* Si–H cleavage reaction of SiH₃-H with NH₂O⁻ in water, 3 extra explicit H2O, [etchant] = 1 M, associative pathway: PBE0-D3(BJ)/SMD//B3LYP-D4 (remark: this method missed its lab check) relative Gibbs energy of the pre-reactive complex (25 °C, separated reactants as zero) 25.8 kJ mol⁻¹, activation free energy ΔG‡ from the isolated reactants to TS1 at 25 °C (H transfer with formation of the Si-O bond) 39.7 kJ mol⁻¹, free energy ΔG of the reaction intermediate referenced to infinitely separated reactants (adduct, 25 °C) 8.9 kJ mol⁻¹, free energy of the Si–H cleavage/H-transfer transition state TS2 at 25 °C relative to the reactants at infinite separation 63.9 kJ mol⁻¹, ΔG(separated reactants → product complex) at 25 °C -53.3 kJ mol⁻¹
* bcc Ta, vacancy-mediated Ti diffusion on the Ta sublattice, path: the lowest for long-range travel: RPBE migration energy barrier 0.75 eV
* uncovered (110) face of molybdenum, band of the rock of CH2 bonded to two Mo and O (mixed with the twist of CH2 bonded to two Mo and O; one mode per cell) at the reacting site after the step OMe* → H2C=O* + H* (earlier: OMe is adsorbed alone), computational cell 1.1 nm² in area: DFT-PBEsol (remark: such values missed their lab check in r2SCAN+rVV10; the product may have lower forms) harmonic normal-mode frequency 576 cm-1
* one In atom on free-standing pristine monolayer 1H-WSe₂, at 4% biaxial tension, in its adsorbed configuration: r2SCAN+rVV10 Bader charge of In 0.67 e, shortest In–Se distance d_min 2.97 Å
* rupture of the Si-N bond of Si(NH₂)₃-N(SiH₃)₂ (cluster model of silicon nitride) in aqueous solution by H₂O₂ with its O-O bond kept, 3 extra explicit H2O, [etchant] = 1 M, associative pathway: ωB97M-V/SMD//B3LYP-D4 (remark: this method missed its lab check) electronic energy of the reactant complex relative to the isolated reactants -42.9 kJ mol⁻¹, relative electronic energy of TS1 (Si–O bond forming, separated reactants = 0) -8.4 kJ mol⁻¹, first-intermediate (adduct) electronic energy relative to the free reactants -72.7 kJ mol⁻¹, ΔE(TS2, H transfer) relative to separated reactants -37.2 kJ mol⁻¹, electronic energy of the second intermediate (adduct) relative to the isolated reactants -58.6 kJ mol⁻¹, third-transition-state electronic energy relative to separated reactants, Si-O bond making with H transfer -28.6 kJ mol⁻¹
* reaction Ru(PF3)2* → Ru(PF3)* + PF3* on Ru/Si-terminated CsCl-type RuSi(110) precovered with 6.2 P per nm², slab area 0.97 × 10⁻¹⁴ cm² per cell: rev-vdW-DF2 (remark: the surface itself rearranges; the layer rearranges into a higher form than its reference, and a lower one may exist) Ru-P bond length in the transition state (breaking bond) 3.35 Å, transition-state imaginary-mode wavenumber with immobile slab atoms, sign dropped 35 cm-1, net Bader charge of the adsorbate at the transition state -0.23 e, zero-point vibrational energy correction to the forward reaction barrier -0.05 eV
* c-BN, H-S pair (Hᵢ–S_N), charge +1, spin 1/2, about Cs symmetry, nucleus: B with 1 H at 1.34 Å, 2 N at 1.46 Å and 1 S at 1.72 Å, with the most spin: DFT-HSE06 (remark: this charge is never the stable one; in a test radical the isotropic part was over 25% off the all-electron value) a_iso(¹¹B) 53.3 MHz, A_dip(¹¹B) (A∥ = A_iso + 2A_dip) 44.3 MHz
* amorphous Ta2O5 between TiN(001) electrodes with 5.2 more O per nm², Ti atom (bonded to 1 O at 1.80 Å and 4 N at 1.98 to 2.28 Å; 2.3 Å from the defect's centre; in the electrode's outer plane) at an N vacancy (in the electrode's outer plane) in a stack: PBEsol ΔSCF on r2SCAN geometries (remark: atoms' shifts narrowly missed their lab check; one small model of the interface) Ti 2p3/2 XPS peak position in binding energy (EF = 0, calibrated to one measured peak) 456.10 eV, Ti 2p BE shift vs. the mean BE inside the defect-free electrode 0.60 eV, initial-state Ti 2p CLS vs. the mean electrode-interior line without the defect 0.26 eV, ΔEB(Ti 2p), final-state component, with zero at the mean line inside the electrode of the defect-free stack 0.34 eV
* AlN(101̄0) passivated by one NH₂ on each outermost Al and one H on each outermost N, after replacing 6.5 NH₂ per nm² by Br, periodic surface cell, 0.93 nm² in area: r2SCAN+rVV10 change in vacuum level on surface modification, aligned to the potential in the slab interior 2.34 eV
* diamond cubic Si in Fd3̄m, cubic, Ga-Bi pair (GaSi–BiSi), lowest-energy configuration for each charge state: DFT-HSE06 relaxation volume of the defect with charge 0 18.0 Å³, strain derivative of the formation energy in charge state 0 under tensile biaxial strain in the (001) plane -138 meV/%, rate of change of the formation energy with uniaxial-stress tensile strain along [110], q = 0, lowest value over orientations -66 meV/%, dE_f/dε for uniaxial stress ∥ [110] (ε > 0 in tension, q = 0, max. over orientations) -63 meV/%
* bulk AlP (F-43m) in which 3.12% of the phosphorus sites are occupied by carbon (impurity density 7.6×10²⁰ cm⁻³), periodically doped with neutral impurities, r2SCAN cell parameters from before doping, excluding SOC: LAK on r2SCAN geometries (remark: not checked against measurements) shift of the lowest split CBM level upon doping 0.042 eV, spectral weight of the lowest sublevel of the split CBM 66 %, shift of the second-lowest split CBM level upon doping 0.123 eV, spectral weight of the second-lowest sublevel of the split CBM 33 %
* gaseous GaMe2(OPh), name: dimethyl(phenoxo)gallium: G0W0@ωB97X-D3(BJ)//ωB97X-D3(BJ) electron binding energy of occupied level 1, numbered downward from the highest with degenerate levels taken together 8.1 eV
* Si0.5Ge0.5(100)-(2×1), with one Cl on each dimer atom, etch step (*Ge)GeCl3 + HCl(g) → *GeH + GeCl4(g) (HCl breaking the last Ge-Ge back bond; once the site has reacted with 2 Cl2), at the Ge that starts bonded to Cl at 2.17, Cl at 2.17, Cl at 2.18 and Ge at 2.57 Å, whose 2.57 Å bond breaks, 1.22 nm² cell: r2SCAN+rVV10 (remark: this method missed its lab check on barriers; includes the strain of a crowded layer; may include the relief of strain in an etched pit; one random arrangement of the alloy) backward barrier from the surface-bound products 2.27 eV
* baddeleyite (ZrO₂), La-Hf pair (LaZr–HfZr), charge 0, spin 1/2, about C1 symmetry, nucleus: Hf with 7 O at 2.02 to 2.50 Å, part of the defect, 2.04 Å from the atom with the most spin: r2SCAN on HSE06 geometries (remark: a lower, rearranged state exists) spin-up minus spin-down electron count in the atom's Voronoi cell -0.013 electrons
* the reactant complex of the gas-phase oxidative addition CuCl + HBr → CuHBrCl, singlet: r2SCAN-D4//ωB97X-D3(BJ) (remark: not checked against measurements) relative enthalpy at 298 K (vs. separated reactants) -103.1 kJ mol⁻¹
* ferroelectric orthorhombic HfO₂, Sc-C pair (ScHf–CO), charge 0, spin 1/2, on the O site with 3 Hf at a mean 2.10 Å, about C1 symmetry, nucleus: Sc with 6 O at 2.05 to 2.31 Å and 1 C at 2.21 Å, part of the defect, 2.21 Å from the atom with the most spin: DD-PBE0 on HSE06 geometries (remark: this charge is never the stable one; the electron may be partly the host's own) spin-up minus spin-down electron count in the atom's Voronoi cell 0.019 electrons
* YAG (Y₃Al₅O₁₂) in Ia3̄d, cubic, Ag interstitial (Agᵢ): DFT-r2SCAN (remark: the guest may have taken a host atom's site) Bader charge on Ag for defect charge state q = -1 -0.64 e
* HfO₂/SiO₂/strained-Si₀.₇₅Ge₀.₂₅(001) stack (Si in-plane lattice parameter), C on Si's site with added H (charge -1; 3.0 Å into the Si0.75Ge0.25 from the Si0.75Ge0.25/SiO2 interface at the channel's upper face; nearest its centre are C at 0.6 Å, H at 0.6 Å and Si at 2.1 Å) in a stack: PBEsol on HSE06 geometries (remark: atoms' shifts narrowly missed their lab check; one small model of the interface; the alloy is an ordered stand-in) defect-induced initial-state Si 2p binding-energy shift averaged over 3 atoms 2.1 Å from the defect center 0.05 eV, defect-induced Si 2p BE shift in the initial-state approximation (one atom, 2.6 Å from the defect center) -1.37 eV, defect-induced Ge 2p BE shift in the initial-state approximation (one atom, 3.6 Å from the defect center) -0.29 eV, defect-induced Si 2p BE shift in the initial-state approximation (one atom, 3.6 Å from the defect center) -0.22 eV, defect-induced Ge 2p BE shift in the initial-state approximation (one atom, 3.7 Å from the defect center) -0.30 eV, defect-induced Si 2p BE shift in the initial-state approximation (one atom, 3.7 Å from the defect center) -0.18 eV
* Cu2O in Pn-3m, Rh on Cu's site, in the growth that favours it most, with chemical potentials relative to the elements of -0.08 eV for Rh and 0 eV for Cu: r2SCAN with HSE06 band edges (remark: not checked against measurements) E_f(q = +1, EF = E_VBM) 0.47 eV, E_f(q = 0, EF = E_VBM) 1.29 eV, E_f(q = -1, EF = E_VBM) 2.94 eV, energy of defect formation with the Fermi level at the gap centre 1.29 eV
* a bilayer of α-In2Se3-type In2Te3 (fourfold side up) on α-In2Se3-type In2Te3 (fourfold side down) midway between AbBcA BcAaB and AbBcA CaBbC stacking, sites lettered from the bottom, anions in capitals: HSE06-D3(BJ) on r2SCAN+rVV10 geometries (remark: not checked against measurements; a layer's own planes slip at some shifts, so it may keep its form only by symmetry; sensitive to the layer spacing, which this method didn't relax) energy of this stacking minus that of AbBcA BcAaB stacking 63.63 meV per unit cell
* monolayer AlS (GaSe type) on monolayer HfS₂, antiparallel-stacked, AbC BaaB, bottom-up stacking notation, uppercase anions, strained into a commensurate 1×1 cell: DFT (LDA) (remark: not checked against measurements) valence band edge referenced to the upper vacuum level -6.285 eV, conduction band minimum relative to the top vacuum level -5.473 eV
* the second transition state in the aqueous cleavage of the Si-N bond of Si(CH3)3-NHSiH3 (a cluster model of SiCN) by two HF, 3 further explicit waters, etchant at 1 mol/L, its parts already together, associative path; at this point: Si-N breaks: B3LYP-D4/C-PCM Si(central)–N(leaving) bond length 2.417 Å, imaginary frequency (absolute value) 65 cm-1
* antiparallel bilayer of boron phosphide sliding from Ab Ba to Ab Cb stacking, stacking written from the bottom layer up, anion sites capitalized: rev-vdW-DF2 (remark: not checked against measurements; this method probably binds layers somewhat too strongly) interlayer binding energy (in Ab Cb stacking) 20.29 meV/Å²
* bilayer of PtSSe (S-Pt-Se from the bottom) with its upper layer shifted 1/6 of the cell's long diagonal from AbC CaB stacking, bottom-up stacking notation with anions in capitals, the AbC AbC registry lies at 1/3: r2SCAN+rVV10 (remark: not checked against measurements) total energy relative to the AbC AbC-stacked bilayer 72.36 meV per unit cell, interlayer spacing d (between the facing atomic planes) 3.435 Å, electrostatic potential step Δφ across the slab (vacuum above minus below) 1321.2 mV
* bare tetragonal W2N(001), of the β-Mo2N type, etch step HF(g) → F (on 1 W) + H (on 1 N) (HF splitting its H-F bond, starting over W and N), periodic surface cell, 1.46 nm² in area: transition-state theory on rev-vdW-DF2//r2SCAN+rVV10 (remark: not checked against measurements; its electronic state is in doubt; the surface is metastable, as it has a lower form) log10 of the rate per vacant site in s⁻¹ for barrier crossing from the gas phase, 1 Torr and 600 °C 4.6, log10 of the rate constant (s⁻¹) from the adsorbed state at 25 °C 9.8, log10 of the rate constant (s⁻¹) from the adsorbed state at 250 °C 10.9, log10 of the rate constant (s⁻¹) from the adsorbed state at 600 °C 11.5
* β-Si3N4(0001) with 6.0 NH2 and 6.0 NH per nm², band of the N-H stretch of weakly hydrogen-bonded NH bonded to two Si (2 modes per cell) at the reacting site before the step N-H* + SiCl4 → N-SiCl3* + HCl, 1.5 nm² cell: r2SCAN+rVV10 (remark: such values missed their lab check in r2SCAN+rVV10; rough for a hydrogen-bonded group) Morse-estimated fundamental ν01 3222 cm-1
* (CH₃)₃CNH₂ adsorbed on Rh(111) with an F precoverage of 9.9 nm⁻², slab area 1.01 × 10⁻¹⁴ cm² per cell: optB88-vdW//rev-vdW-DF2 (remark: the same calculation in rev-vdW-DF2 missed its lab check on clean surfaces) adsorbate binding energy (negative = attractive) -2.53 eV, ΔΔE_ads vs. clean surface (positive = weaker binding) -1.02 eV
* 4H-SiC in P6₃mc, hexagonal, Cl on the C site (ClC), 4H polytype, charge +1, on the C site with 4 Si at 1.88 to 1.90 Å, atom: C with 4 Si at 1.82 to 1.91 Å, 3.1 Å from the defect: PBEsol ΔSCF on r2SCAN geometries (remark: such values missed their lab check; the ground state's spin is unsure) C 1s XPS chemical shift vs. the equivalent site in the defect-free crystal 0.70 eV, C 1s core-level binding energy shift relative to the average over C sites in the perfect crystal 0.67 eV
* amorphous Ga-Zn oxide (Ga:Zn = 5:1), O atom (bonded to 3 Ga; 3.01 Å from the defect) at an O vacancy (charge 0; the missing O was bonded to 2 Ga and 1 Zn; nearest metals Zn at 1.6 Å, Ga at 1.7 Å, Ga at 1.7 Å, Ga at 3.2 Å and Ga at 3.7 Å): DFT-r2SCAN (remark: such values missed their lab check; a learned potential made the glass) ¹⁷O quadrupolar coupling constant C_Q 6.46 MHz, quadrupole asymmetry parameter η 0.48
* the reactant complex of the gas-phase silylation AlF3 + Si2Cl6 → Al(SiCl3)F2 + SiCl3F, singlet: ωB97X-D3(BJ) silicon–fluorine distance for the bond that the reaction forms 2.93 Å, MBO(Si–F) for the bond formed during the reaction 0.04
* clean InP(111)A-2×2, reaction GaCl3(g) → GaCl2* + Cl* (dissociative adsorption; GaCl2 goes to the P atom and Cl to the In atom) at two bonded surface atoms (bare In and bare P), 1.80 nm² cell: RPBE//r2SCAN+rVV10 (remark: not checked against measurements; other bonds change too) E_rxn (product vs. separated reactants) -1.82 eV
* bare Pt(111), reaction F* + SiMe3* → SiMe3F (ligand's removal by a reducing agent's fragment; following SiMe3F → SiMe3* + F*; the grafted Si is bonded to one Pt of the surface), 1.07 nm² cell: transition-state theory on r2SCAN+rVV10 (remark: not checked against measurements; its electronic state is in doubt) log10 k (k in s⁻¹) at 100 °C 6.8, log10 k (k in s⁻¹) at 200 °C 8.1, log10 k (k in s⁻¹) at 300 °C 9.0, log10 k (k in s⁻¹) at 400 °C 9.6